First-principles data

Cu substituting for Zn (site 2 of 3) in Ba2Au3Zn4Sn in C222 (1 in 12) was studied in DFT-HSE06, where its substitutional energy equals 0.47 eV.